DFT results

nickel monosilicide (NiSi) (space group Pmmn, no. 59) by AM05 -> D(E) averaged from about 0.4 eV below to about 0.4 eV above EF 0.277 states/eV per atom
HfV3In2C2 (space group P3m1), Mo substituting for V (site 3 of 3), 1 in 12 by optB88-vdW -> D(E) averaged from about 0.4 eV below to about 0.4 eV above EF 0.657 states/eV per atom
SnPd6Mg5(001) surface (space group P2/m, no. 10), t_film = 13.2 Å by hybrid DFT (HSE06) (remark: doubtful: it includes the strain energy of another functional's geometry) -> surface energy γ 1.18 J m-2
PbFrSb (space group C2/m, no. 12) by DFT (r2SCAN) -> D(E) averaged from about 0.4 eV below to about 0.4 eV above EF 0.180 states/eV per atom
Al2InAs3(010) surface (space group Cc, no. 9), t_film = 6.2 Å by AM05 -> conduction band minimum below the vacuum level 4.55 eV
In2Ni(100) surface (space group Fddd, no. 70), t_film = 7.9 Å by r2SCAN+rVV10 -> surface energy γ 1.05 J m-2
Al2Cu9Sc (space group C2/m, no. 12), neutral O interstitial, periodic cell with 36 atoms by hybrid DFT (HSE06) -> D(E) averaged from about 0.4 eV below to about 0.4 eV above EF 0.314 states/eV per atom
Cu3AgNi(11-20) surface (space group R3m, no. 160), t_film = 5.2 Å by r2SCAN+rVV10 -> work function 4.36 eV
Ti3TaSi2Ge2 (space group Pmm2, no. 25), neutral Si vacancy (site 2 of 2), periodic cell with 32 atoms by DFT (r2SCAN) -> average nearest-neighbor outward relaxation at the defect site -0.054 Å, largest host-atom relaxation distance 0.208 Å
VMoSe3Te (space group P3m1, no. 156) by r2SCAN+rVV10 -> D(E) averaged from about 0.4 eV below to about 0.4 eV above EF 0.276 states/eV per atom, spin polarization near EF 5.02 %, maximum local spin moment 1.186 μB
Au6Ba2SiGe (space group P4mm, no. 99) by PET-MAD-S 1.6 (machine-learned potential) -> polycrystalline transverse sound velocity 1.491 km/s, ΘD (elastic) 174.6 K
In3Al5Cu4Fe2 (space group C2, no. 5) by PET-OMat-S (machine-learned potential) -> cell volume per atom 15.8 Å³ per atom
ScAsS (space group P4/nmm, no. 129), neutral S-on-As antisite defect, periodic cell with 48 atoms by hybrid DFT (HSE06) -> theoretical E_LUMO − E_HOMO 0.000 eV
lanarkite-type dilead molybdate, H substitutional on O (site 3 of 4), sublattice concentration 1/20 by r2SCAN+rVV10 (remark: doubtful: differences from other cells or methods may come from unequal k-meshes, smearings or other settings) -> maximum local spin moment 0.397 μB
Al3CrZn2O8 (space group R-3m, no. 166), Co substitutional on Cr, sublattice concentration 1/4 by hybrid DFT (HSE06) (remark: doubtful: the run may have ended in a false, metastable or unconverged electronic or spin state) -> theoretical widest band gap in the vicinity of the Fermi level 2.576 eV, theoretical E_LUMO − E_HOMO 2.576 eV, M_tot per cell 13 μB, maximum local spin moment 3.189 μB
beta-arsenic telluride, Na substitutional on As, sublattice concentration 1/14 by r2SCAN+D3(BJ) -> unit-cell parameter a 4.061 Å, mean dopant-site bond length (CN = 6) 3.083 Å, change in average atomic volume 1.288 %